- orthorhombic FeB₂ (space group No. 59): r2SCAN mean interband ε2 from 800 to 2500 nm 27